Calculations on (CH₃)₂NNH₂ adsorbed on the Ru(0001) surface at an ethylbenzene precoverage of 1.3 nm⁻² (1.59 nm² cell, PhEt: ethylbenzene) with rev-vdW-DF2 (remark: this method missed its lab check on clean surfaces) yield an adsorption energy ΔE_ads (exothermic negative) of -1.43 eV.
With PBEsol on r2SCAN+rVV10 geometries, we obtain for a wurtzite Al₀.₈₆Sc₀.₁₄N(0001) film sandwiched between two Rh(111) electrodes under short-circuit boundary conditions (8 cation planes thick, ordered alloy with zigzag chains of the rarer cation, fcc Rh strained to fit the film, abrupt single-domain model) (remark: the same calculation in HSE06 missed its lab check) an electron barrier height for polarization directed away from the interface of 1.91 eV, a conduction-band offset from the electrode Fermi level (P toward the interface) of 2.01 eV, a hole Schottky barrier height with polarization pointing away from the interface of 1.46 eV and a hole Schottky barrier height with polarization pointing toward the interface of 1.36 eV.
Calculations on 3-atom Mn cluster on H-passivated Si(111) with one H per surface Si atom (lowest form found, including any reaction with the surface) with DFT-PBEsol (remark: the same calculation in r2SCAN+rVV10 missed its lab check; an atom lies within the surface; includes the cost of raising sunken adatoms to the surface; it reacts with the surface, and a lower structure may well be missing; its magnetic state differs between methods) yield an island binding energy per atom with respect to well-separated adatoms (> 0 if bound) of -0.18 eV.
With RPBE, we obtain for vacancy-assisted diffusion of substitutional magnesium on gold sites in face-centered cubic Au (path: the lowest for long-range travel) (remark: a rival form or path lies close; the same calculation in PBEsol missed its lab check) a minimum eigenvalue of ΔPij = Pij(saddle) − ⟨Pij(ground state)⟩, averaged over orientations, P being the elastic dipole tensor (positive for expansion) of 1.2 eV, an intermediate principal value of the saddle-point elastic dipole tensor relative to the orientation-averaged ground state (positive = expansive) of 1.6 eV and a highest principal value of the activation elastic dipole tensor (saddle point minus orientation-averaged ground state, positive for expansion) of 5.6 eV.
Calculations on La-doped polar orthorhombic HfO₂ (Pca2₁) with La on 12.5% of cation sites, compensating vacancies on 3.12% of O sites, and the dopants filling adjacent cation planes normal to b in turn (stress-free, Hf28La4O62 cell, uniform polarization reversal with oxygen crossing the cation planes, through Pbcm) with DFT (LDA) (remark: not checked against measurements; includes an atom's hop to another site) yield a ferroelectric switching barrier of 135.0 meV per formula unit, an energy of the polarization-reversed state with respect to the starting state, for a fixed dopant arrangement of 17.3 meV per formula unit and a spontaneous polarisation along c, taken as half the switched charge of 64.7 μC cm⁻².
With DFT-r2SCAN, we obtain for H bound to the N vacancy in Nb₄N₃ [I4/mmm] (the lowest of the inequivalent N sites, H next to 6 Nb) a shortest H-Nb interatomic distance of 2.11 Å and a d(H–V_N) with the vacancy at the nearest ideal N site of 0.00 Å.
With r2SCAN+rVV10, we obtain for one C atom on free-standing monolayer h-BN with a Stone-Wales defect (the relaxed defect's two sides differ, and one is called the upper, at its deepest site) (remark: bonds of the sheet break open; new bonds form within the sheet; the atom heals the defect; a lower state that displaces an atom of the sheet isn't counted) a computed gap between the highest occupied and lowest unoccupied states at Γ for a sheet supercell of 72 atoms of 1.96 eV.
Calculations on [Mg(C₄H₅O₆)(H₂O)₅]⁺(aq) (octahedral, singlet, ligand bound by 1 carboxyl O, protonated at alcohol O ×2 and carboxyl O; ligand, in any protonation state: L-tartrate) with ωB97M-V/SMD//B3LYP-D4 with no outer waters yield a Mg charge in Knizia's intrinsic atomic orbital scheme of 1.65 e, an intrinsic atomic orbital charge on the L-tartrate ligand of -0.79 e, an average IAO charge per water ligand of 0.03 e and an IAO partial charge of the most positively charged hydrogen atom of 0.435 e.
With HSE06 on r2SCAN geometries, we obtain for an O atom (bonded to 1 In and 2 Ga at 1.85 to 2.13 Å) in amorphous In-Ga oxide (In:Ga = 1:2) (defect-free, quenched sample 5) (remark: such values missed their lab check; a learned potential made the glass) a ¹⁷O quadrupolar coupling constant C_Q of -5.25 MHz.
Calculations on a Si dangling bond (backed by two Si and one Ge) with added Cl (charge 0; 0.5 Å into the amorphous SiO2 from the Si0.75Ge0.25/SiO2 interface at the channel's upper face; nearest its centre are Cl at 1.0 Å, Si at 1.0 Å and Si at 2.9 Å) in a stack of HfO₂/SiO₂/Si₀.₇₅Ge₀.₂₅(001) (channel strained to Si) with PBEsol on HSE06 geometries (remark: atoms' shifts narrowly missed their lab check; one small model of the interface; the alloy is an ordered stand-in) yield a change in O 1s binding energy on introducing the defect (initial-state model, 3-atom average at 4.1 Å from the defect centre) of -0.04 eV, an O 1s ΔBE due to the defect (initial state, single atom, r = 4.2 Å from the defect centre) of -0.04 eV, a change in Ge 2p binding energy on introducing the defect (initial-state model, 2-atom average at 4.4 Å from the defect centre) of 0.03 eV, an O 1s ΔBE due to the defect (initial state, single atom, r = 4.4 Å from the defect centre) of -0.03 eV, a change in Si 2p binding energy on introducing the defect (initial-state model, 3-atom average at 4.4 Å from the defect centre) of 0.00 eV and a Si 2p ΔBE due to the defect (initial state, single atom, r = 4.8 Å from the defect centre) of -0.04 eV.
With RPBE//r2SCAN+rVV10, we obtain for the ligand transfer Cl* + H(Me2amd) → Me2amd* + HCl (Me2amd = N,N'-dimethylacetamidinate), which hands Me2amd to a top Hf atom (originally bonded to 4 O and 3 Cl) on chlorinated m-HfO₂(-111) with 9.2 Cl/nm² (1.31 nm² cell) (remark: not checked against measurements; includes the strain of a crowded layer) a reactant adsorption energy before reaction (negative means binding) of 0.34 eV and a net reaction energy including product desorption, relative to the separated reactants, for the lowest-energy surface form found of 2.12 eV.
Calculations on an Al atom (bonded to 2 O at 1.70 to 1.85 Å and 2 As at 2.43 to 2.52 Å; 2.1 Å from the defect's centre; 0.9 Å into the amorphous Al2O3 from the interface) at an O vacancy (charge 0; 1.0 Å into the amorphous Al2O3 from the interface) in a stack of Al₂O₃ film on the As-terminated In₀.₅Ga₀.₅As(001) substrate with HSE06 ΔSCF (remark: atoms' shifts narrowly missed their lab check; one small model of the interface; the alloy is an ordered stand-in; includes a wider rearrangement of the stack; the frozen core made Al's shifts 12% off in test molecules) yield an aluminum 2p binding energy minus its average over the interior of the amorphous Al₂O₃ lacking the defect of -1.67 eV.
With r2SCAN+rVV10, we obtain for polar orthorhombic (Pca21) HfO2 with La on 6.25% of the cation sites and compensating vacancies on 1.56% of the O sites (clamped to the polar phase's (111) plane at -3% biaxial strain, in its own lowest orientation, one quasi-random Hf30La2O63 cell) an average Bader charge of La of 2.14 e, an average Bader charge of Hf of 2.71 e and an average Bader charge of O of -1.36 e.
Calculations on an F atom (in F2HOTi; bonded to Ti; accepting an H bond from O; one of 2 alike) of the adsorbed product of the step O-TiF3* + H2O → O-TiF2(OH)* + HF (earlier: TiF4 binds at O-H and loses F as HF) on hydroxylated anatase TiO₂(001) slab with 4.7 terminally bound OH per nm² of surface (coverage 0.78 per nm²) with r2SCAN ΔSCF on r2SCAN+rVV10 geometries (remark: not checked against measurements; the real surface's full reconstruction is left out; the product may have lower forms) yield a ΔBE(F 1s) vs. F bonded to Ti in TiF₄(g) of -2.81 eV, a F 1s BE shift, initial-state part (reference: F bonded to Ti in gas-phase TiF₄) of -1.20 eV and a F 1s BE shift due to final-state effects, referenced to F bound to Ti in TiF₄ vapor of -1.61 eV.
Calculations on a C atom (bonded to H and 2 C) of intact adsorbed hexafluoroacetylacetone (enol) on clean Al(111) (coverage 0.91 per nm²) with r2SCAN on r2SCAN+rVV10 geometries yield a Bader atomic charge q(C) in the electronic ground state of -0.02 e, a final-state Bader charge of C, including the core-hole charge of -1.25 e and a number of electrons gained by the adsorbate on core-hole formation from Bader analysis, which overestimates the charge transfer of 0.59.
Calculations on one triplet O2 molecule in amorphous Y2Si2O7 (at one cell's lowest site, centred 2.4 Å from the nearest atom of the undisturbed glass, closest contact O to Y 2.65 Å) with rev-vdW-DF2 on r2SCAN+rVV10 geometries (remark: not checked against measurements; a learned potential made the glass; the search can miss sites where the gas takes an electron or reacts) yield an E_sol (vs. free gas, < 0 if bound) of 0.13 eV.
With HSE06 on r2SCAN geometries, we obtain for Mg substituting for Al at the Sb core of a 30° Shockley partial in AlSb [F-43m] (Burgers vector 1/6⟨112⟩, line along ⟨110⟩, glide plane (111), core structure: glide set, with its core atoms paired along the line, one defect per 17.5 Å of line) (remark: the same calculation in r2SCAN missed its lab check in Si; includes the potential of a charged line, which depends on the cell) a defect–dislocation binding energy at EF = EV + 0.14 eV, positive for attraction of 0.47 eV and a defect–dislocation binding energy at EF = EV + 1.01 eV, positive for attraction of 0.47 eV.
With G0W0@ωB97X-D3(BJ)//ωB97X-D3(BJ), we obtain for gaseous Co(EtCp) (name: (ethylcyclopentadienyl)cobalt) (remark: not checked against measurements) an ionisation energy of occupied level 7, counted from the highest, degenerate levels grouped of 8.7 eV, an ionisation energy of occupied level 8, counted from the highest, degenerate levels grouped of 9.9 eV, an ionisation energy of occupied level 9, counted from the highest, degenerate levels grouped of 11.8 eV, an ionisation energy of occupied level 10, counted from the highest, degenerate levels grouped of 12.0 eV, an ionisation energy of occupied level 11, counted from the highest, degenerate levels grouped of 12.4 eV and an ionisation energy of occupied level 12, counted from the highest, degenerate levels grouped of 12.8 eV.
Calculations on an O atom (bonded to 3 Ga; 2.48 Å from the defect) at an O vacancy holding one H (charge +1; as H on metal; the missing O was bonded to 3 Ga; nearest metals Ga at 1.9 Å, Ga at 2.1 Å, Ga at 2.1 Å, Ga at 3.0 Å and Ga at 3.2 Å) in am-Ga₂O₃ with DFT-r2SCAN (remark: not checked against measurements; a learned potential made the glass; without the cell's charged background, about 0.2 eV higher per unit of positive charge; with the core hole its sign may differ) yield an initial-state O 1s core-level shift (CLS) from the mean O binding energy in the defect-free film of 0.45 eV and a ΔEB(O 1s, initial state) with respect to the same site in the defect-free cell of 0.42 eV.
With r2SCAN on HSE06 geometries, we obtain for the B_N–Hᵢ center in h-BN [P6₃/mmc] (at the measured lattice, charge 0, spin 1/2, about Cs symmetry, nucleus: H with 2 B at 1.24 to 1.38 Å, part of the defect, 1.24 Å from the atom with the most spin) an isotropic ¹H HFCC a_iso of 31.2 MHz, a ¹H anisotropic hyperfine constant b (A∥ = a + 2b) of -10.4 MHz and a spin density integrated over the atom's Voronoi cell of 0.073 electrons.
With r2SCAN+rVV10, we obtain for a rearranged form of fluorinated α-Al2O3(1-102), with terminal F and bridging F, after adsorbing 6.6 HF per nm² (1.22 nm² cell) (remark: a rebuilt layer, which a real surface needn't reach) a ⟨q_Bader⟩ of added F with 1 Al and 1 H neighbours of -0.81 e, a mean Al–F bond length for added F bonded to 1 Al and 1 H of 1.803 Å and a mean F–H interatomic distance for added F bonded to 1 Al and 1 H of 1.136 Å.
Calculations on the band of the bend of OH bonded to Sn (mixed with the bend of OH bonded to Si; one mode per cell) at the reacting site after the step Sn-O-H* + HfCl4 → Sn-O-HfCl3* + HCl (earlier: SnCl4 binds at O-H and loses Cl as HCl, then H2O replaces the grafted group's Cl with OH, releasing HCl (three times)) on hydroxylated (101) face of α-cristobalite SiO₂ with 4.9 OH nm⁻² present as single silanols (1.6 nm² cell) with r2SCAN+rVV10 (remark: the product may have lower forms) yield a participation of the named motion in the band of 48 %.
With r2SCAN+rVV10, we obtain for polar Pca2₁ HfO₂ with cation-site fractions of 6.25% Al and 6.25% Nb ((001) film at 0% biaxial strain, one quasi-random Hf28Al2Nb2O64 cell, lowest unconstrained path found for polarization reversal in 32 formula units) (remark: not checked against measurements) a ferroelectric switching barrier of 42.4 meV per formula unit.
With ωB97M-V//r2SCAN+rVV10, we obtain for the ligand transfer F* + SiCl4 → Cl* + SiFCl3, which hands Cl to a top Sc atom (originally bonded to 5 F) on ScF₃(100) slab at its fivefold-coordinated site (1.62 nm² cell) (remark: r2SCAN+rVV10 missed its lab check on barriers; a more strongly bound state lies off this path) a highest overall barrier between any state and a later state, with the desorption step counted of 0.34 eV.
With RPBE, we obtain for diffusion of the pair of substitutional Cu and a vacancy on Ti sites along the Σ17 (410)[001] symmetric tilt grain boundary in rock-salt TiN (remark: not checked against measurements) a defect segregation energy with respect to bulk TiN (negative = bound) of -1.53 eV.
With HSE06 on r2SCAN geometries, we obtain for an O atom (bonded to 1 Ga and 2 Zn; to 2 Ga and 1 Zn without the defect; 2.74 Å from the defect) at an O vacancy holding one H (charge +1; as H on metal; the missing O was bonded to 1 Ga and 3 Zn; nearest metals Zn at 1.9 Å, Zn at 1.9 Å, Ga at 2.4 Å, Zn at 3.0 Å and Ga at 3.4 Å) in amorphous multicomponent oxide with In, Ga and Zn cations in a mole ratio of 1:3:2 (remark: such values missed their lab check; a learned potential made the glass) a ¹⁷O quadrupolar coupling constant C_Q of 4.65 MHz.
With PBE0-D3(BJ)//ωB97X-D3(BJ), we obtain for the Ta(CH₂)(CH₃)₂Cl₂···NH₃ product complex formed by gas-phase abstraction from Ta(CH₃)₃Cl₂ by NH₂ (doublet) (remark: not checked against measurements) an enthalpy relative to the separated reactants at 298 K of -82.1 kJ mol⁻¹.
With r2SCAN+rVV10, we obtain for a wurtzite Al₀.₆₇Sc₀.₃₃N(0001) film sandwiched between two Pt(111) electrodes under short-circuit boundary conditions (8 cation planes thick, ordered alloy with zigzag chains of the rarer cation, fcc Pt strained to fit the film, abrupt single-domain model, with Ru in place of the metal of the electrode's first plane at its top interface, polarized toward the top interface, at the interface that the polarization points toward) (remark: not checked against measurements) a d_int (last cation plane of the film to first plane of the electrode) of 2.34 Å, an out-of-plane buckling of the electrode's atomic layer adjacent to the film of 0.43 Å, an areal charge density σ of the nearer electrode half from Bader analysis of -4.39 e/nm², an average Bader charge of the film's outermost N atoms of -2.18 e and a height of the film's outermost N atom relative to its last cation plane of -0.27 Å.
Calculations on the reaction of WCl₆ with PH₃ to form W(PH₂)Cl₅ and HCl in the gas phase with ωB97X-D3(BJ) yield a 298 K reaction entropy at 1 bar of 15.0 J/(mol K) and a reaction zero-point energy change ΔE_ZPE of 0.3 kJ mol⁻¹.
Calculations on Sn(C₂H₆O₇P₂)(OH)(H₂O)⁻ (aq) (distorted seesaw, singlet, ligand bound by 2 phosphoryl O, protonated at alcohol O and phosphoryl O ×2; ligand, in any protonation state: 1-hydroxyethane-1,1-diphosphonate) with B3LYP-D4/C-PCM with no outer waters yield a d(O–H) of the most positively charged hydrogen of 0.971 Å, a vibrational zero-point energy of 378.9 kJ mol⁻¹ and a coordination number of Sn of 4.
With LAK ΔSCF on r2SCAN geometries, we obtain for amorphous In-Zn oxide (In:Zn = 1:5) (defect-free) (remark: such values missed their lab check; a learned potential made the glass) a highest value over 6 quenched samples of the change in the mean O 1s less Zn 2p binding-energy difference relative to crystalline ZnO of -0.35 eV and a run-to-run scatter (1σ, 6 melt-quench runs) of the change in average ΔEB(O 1s − Zn 2p) of 0.08 eV.
With DFT-HSE06, we obtain for a Mn_La center in A-La₂O₃ (charge -1, spin 5/2, about C3v symmetry, nucleus: La with 7 O at 2.35 to 2.81 Å, 5.52 Å from the atom with the most spin) (remark: hardly checked against measurements for such a metal; the isotropic part lacks core polarization) an A_iso(¹³⁹La) of 0.56 MHz and a ¹³⁹La dipolar hyperfine term A_dip (A∥ = A_iso + 2A_dip) of 0.18 MHz.